DFT results

Compound  System  Theory  Remark  Result
unsupported 3-cation-layer Hf0.5Zr0.5O2 (101) slab cleaved from the tetragonal P42/nmc phase  indices based on a 3.6 × 3.6 × 5.2 Å unit cell, layered Hf/Zr ordering, 4 adsorbed H2O per face, 45 Å² surface cell  HSE06 on r²SCAN+rVV10 geometries  the same calculation in r2SCAN+rVV10 missed its lab check; it may have no barrier to the lower form; only metastable  surface energy (mean of both faces, relative to the crystal and free H2O at 0 K) -0.20 J/m2; energy change from the bare film (per H2O taken up, negative if favorable) -0.958 eV
a free-standing (111) film of 5 cation layers cut from polar orthorhombic (Pca21) ZrO2  polar axis c, at -3% biaxial strain, with 1 × (OH⁻ added on the positive face and H⁺ added on the negative face) per 43 Å² cell  one-shot HSE06 on r²SCAN+rVV10 orbitals and geometries  not checked against measurements  surface energy (mean of both faces, relative to the equally strained crystal and free H2O at 0 K) 0.72 J/m2; energy relative to the bulk monoclinic (P21/c) phase without strain and free H2O at 0 K 330.2 meV per cation; energy of the equally strained crystal that it was cut from relative to the bulk monoclinic (P21/c) phase without strain 136.6 meV per cation
Pca2_1 HfO2 (010) slab in vacuum (4 cation layers)  polar c axis, optimized in-plane lattice constants, as-cut surface areas used, unpassivated  r²SCAN on r²SCAN+rVV10 geometries  not checked against measurements  surface energy (mean of both faces) 2.03 J/m2; energy relative to the bulk monoclinic (P21/c) phase 896.1 meV per cation; energy of the crystal that it was cut from relative to the bulk monoclinic (P21/c) phase 61.7 meV per cation; magnitude of the difference between its faces' vacuum levels 0.00 eV